With collision theory for hard spheres 5 Å across, we obtain for the gas-phase abstraction Pt(CH3)2(cod) + Cl → Pt(CH2)(CH3)(cod) + HCl (cod: 1,5-cyclooctadiene) (remark: not checked against measurements; no saddle was found, and the real rate may be far lower) an upper bound on log10(k_∞/cm³ molecule⁻¹ s⁻¹) at 100 °C of -9.4, an upper bound on log10(k_∞/cm³ molecule⁻¹ s⁻¹) at 200 °C of -9.4, an upper bound on log10(k_∞/cm³ molecule⁻¹ s⁻¹) at 300 °C of -9.3 and an upper bound on log10(k_∞/cm³ molecule⁻¹ s⁻¹) at 400 °C of -9.3. With collision-limit rate theory on r2SCAN-D4//ωB97X-D3(BJ), we obtain for the gas-phase ligand-exchange reaction ZrF₄ + Al(CH₃)₂Cl → ZrClF₃ + Al(CH₃)₂F (remark: not checked against measurements; no saddle was found, and the real rate may be far lower; the pair may be trapped as a complex) an upper bound on log10(k_∞/cm³ molecule⁻¹ s⁻¹) at 100 °C of -9.6, an upper bound on log10(k_∞/cm³ molecule⁻¹ s⁻¹) at 200 °C of -9.6, an upper bound on log10(k_∞/cm³ molecule⁻¹ s⁻¹) at 300 °C of -9.5 and an upper bound on log10(k_∞/cm³ molecule⁻¹ s⁻¹) at 400 °C of -9.5. With collision-limit rate theory on r2SCAN-D4//ωB97X-D3(BJ), we obtain for the gas-phase ligand-exchange reaction CuI + Al(CH₃)₃ → Cu(CH₃) + Al(CH₃)₂I (remark: not checked against measurements; no saddle was found, and the real rate may be far lower; the pair may be trapped as a complex) an upper bound on log10(k_∞/cm³ molecule⁻¹ s⁻¹) at 100 °C of -10.6, an upper bound on log10(k_∞/cm³ molecule⁻¹ s⁻¹) at 200 °C of -10.3, an upper bound on log10(k_∞/cm³ molecule⁻¹ s⁻¹) at 300 °C of -10.1 and an upper bound on log10(k_∞/cm³ molecule⁻¹ s⁻¹) at 400 °C of -10.0. Calculations on the protolytic ligand substitution of AlF₃(g) with CH₃CH(CH₃)OH(g) that produces Al(CH₃CH(CH₃)O)F₂(g) and releases HF(g) with collision-limit rate theory on r2SCAN-D4//ωB97X-D3(BJ) (remark: the same calculation in ωB97M-V missed its lab check on rates; no saddle was found, and the real rate may be far lower; the pair may be trapped as a complex) yield an upper bound on log10(k_∞/cm³ molecule⁻¹ s⁻¹) at 100 °C of -15.9, an upper bound on log10(k_∞/cm³ molecule⁻¹ s⁻¹) at 200 °C of -14.8, an upper bound on log10(k_∞/cm³ molecule⁻¹ s⁻¹) at 300 °C of -14.1 and an upper bound on log10(k_∞/cm³ molecule⁻¹ s⁻¹) at 400 °C of -13.5. Calculations on the gas-phase ligand exchange TiBr4 + AlH(CH3)2 → TiHBr3 + Al(CH3)2Br with collision-limit rate theory on CCSD(T)//ωB97X-D3(BJ) (remark: not checked against measurements; no saddle was found, and the real rate may be far lower) yield an upper bound on log10(k_∞/cm³ molecule⁻¹ s⁻¹) at 100 °C of -9.8, an upper bound on log10(k_∞/cm³ molecule⁻¹ s⁻¹) at 200 °C of -9.7, an upper bound on log10(k_∞/cm³ molecule⁻¹ s⁻¹) at 300 °C of -9.6 and an upper bound on log10(k_∞/cm³ molecule⁻¹ s⁻¹) at 400 °C of -9.5. With collision theory for hard spheres 5 Å across, we obtain for the gas-phase abstraction ReF6 + SiH3 → ReF5 + SiH3F (remark: not checked against measurements; no saddle was found, and the real rate may be far lower) an upper bound on log10(k_∞/cm³ molecule⁻¹ s⁻¹) at 100 °C of -9.4, an upper bound on log10(k_∞/cm³ molecule⁻¹ s⁻¹) at 200 °C of -9.3, an upper bound on log10(k_∞/cm³ molecule⁻¹ s⁻¹) at 300 °C of -9.3 and an upper bound on log10(k_∞/cm³ molecule⁻¹ s⁻¹) at 400 °C of -9.3. With collision theory for hard spheres 5 Å across, we obtain for the bimolecular gas-phase insertion step SiF₂ + Al(CH₃)₃ → Al(SiF₂CH₃)(CH₃)₂ (remark: not checked against measurements; no saddle was found, and the real rate may be far lower; one step's saddle wasn't found in DFT; may be far slower at low pressure) an upper bound on log10(k_∞/cm³ molecule⁻¹ s⁻¹) at 100 °C of -9.4, an upper bound on log10(k_∞/cm³ molecule⁻¹ s⁻¹) at 200 °C of -9.4, an upper bound on log10(k_∞/cm³ molecule⁻¹ s⁻¹) at 300 °C of -9.3 and an upper bound on log10(k_∞/cm³ molecule⁻¹ s⁻¹) at 400 °C of -9.3. With collision-limit rate theory on PW6B95-D3(BJ)//ωB97X-D3(BJ), we obtain for the gas-phase ligand-exchange reaction ZrCl₄ + AlH(CH₃)₂ → ZrHCl₃ + Al(CH₃)₂Cl (remark: not checked against measurements; no saddle was found, and the real rate may be far lower) an upper bound on log10(k_∞/cm³ molecule⁻¹ s⁻¹) at 100 °C of -12.8, an upper bound on log10(k_∞/cm³ molecule⁻¹ s⁻¹) at 200 °C of -11.9, an upper bound on log10(k_∞/cm³ molecule⁻¹ s⁻¹) at 300 °C of -11.3 and an upper bound on log10(k_∞/cm³ molecule⁻¹ s⁻¹) at 400 °C of -10.8. With collision-limit rate theory on PBE0-D3(BJ)//ωB97X-D3(BJ), we obtain for the gas-phase ligand-exchange reaction AlH(CH₃)₂ + Zn(C₂H₅)₂ → Al(C₂H₅)(CH₃)₂ + ZnH(C₂H₅) (remark: not checked against measurements; no saddle was found, and the real rate may be far lower) an upper bound on log10(k_∞/cm³ molecule⁻¹ s⁻¹) at 100 °C of -9.5, an upper bound on log10(k_∞/cm³ molecule⁻¹ s⁻¹) at 200 °C of -9.4, an upper bound on log10(k_∞/cm³ molecule⁻¹ s⁻¹) at 300 °C of -9.4 and an upper bound on log10(k_∞/cm³ molecule⁻¹ s⁻¹) at 400 °C of -9.3. With collision theory for hard spheres 5 Å across, we obtain for the gas-phase reaction Ru(tmm)(CO)2 + SiH(OSiH3)3 → RuH(Si(OSiH3)3)(tmm)(CO)2 (second reactant: a molecular model of a hydride; surface modeled: silica; tmm: trimethylenemethane) (remark: not checked against measurements; no saddle was found, and the real rate may be far lower) an upper bound on log10(k_∞/cm³ molecule⁻¹ s⁻¹) at 100 °C of -9.6, an upper bound on log10(k_∞/cm³ molecule⁻¹ s⁻¹) at 200 °C of -9.6, an upper bound on log10(k_∞/cm³ molecule⁻¹ s⁻¹) at 300 °C of -9.6 and an upper bound on log10(k_∞/cm³ molecule⁻¹ s⁻¹) at 400 °C of -9.5. With collision theory for hard spheres 5 Å across, we obtain for the gas-phase insertion SnCl4 + SiH2 → Sn(SiH2Cl)Cl3 (remark: not checked against measurements; no saddle was found, and the real rate may be far lower; one step's saddle wasn't found in DFT; may be far slower at low pressure) an upper bound on log10(k_∞/cm³ molecule⁻¹ s⁻¹) at 100 °C of -9.4, an upper bound on log10(k_∞/cm³ molecule⁻¹ s⁻¹) at 200 °C of -9.3, an upper bound on log10(k_∞/cm³ molecule⁻¹ s⁻¹) at 300 °C of -9.3 and an upper bound on log10(k_∞/cm³ molecule⁻¹ s⁻¹) at 400 °C of -9.2. Calculations on the gas-phase ligand-exchange reaction ZrF₄ + BH₃ → ZrHF₃ + BH₂F with collision-limit rate theory on PW6B95-D3(BJ)//ωB97X-D3(BJ) (remark: not checked against measurements; no saddle was found, and the real rate may be far lower) yield an upper bound on log10(k_∞/cm³ molecule⁻¹ s⁻¹) at 100 °C of -17.4, an upper bound on log10(k_∞/cm³ molecule⁻¹ s⁻¹) at 200 °C of -15.4, an upper bound on log10(k_∞/cm³ molecule⁻¹ s⁻¹) at 300 °C of -14.1 and an upper bound on log10(k_∞/cm³ molecule⁻¹ s⁻¹) at 400 °C of -13.2.